tetragonal Li8Y intermetallic in I4/mmm, No. 139 by r2SCAN => ΔEf 0.1 eV per atom
NaSnIBr2 in Cc by r2SCAN+rVV10 => ΔEf -1.1 eV per atom
orthorhombic Zr3TcOs2 intermetallic in Cmcm, No. 63 by r2SCAN => ΔEf -0.2 eV per atom
trigonal calcium rhodium hydride (Ca3Rh2H9) in P-3m1, No. 164 by PBEsol => ΔEf -0.6 eV per atom
Lu2O2S in P-3m1 by HSE06 => ΔEf -3.3 eV per atom
hexagonal yttrium nickel boride (YNi3B2) in P6/mmm, No. 191, spin polarisation off by r2SCAN => ΔEf -0.5 eV per atom
tetragonal barium rhodium nitride (BaRhN) in P4/mmm, No. 123 by PBE+D3 => ΔEf -0.5 eV per atom
Li7Pd4Ga5 in P-43m by r2SCAN => ΔEf -0.6 eV per atom